DFT results

V_O + Cl near the interface of a-HfO2 on a-InGaZnO4, 0.0 Å into the amorphous HfO2 from interface 1 | HSE06 (remark: one site in one model; shallow levels aren't counted; includes a wider rearrangement of the stack) | most stable charge state over the full EF range of the a-InGaZnO4 bandgap: 1 e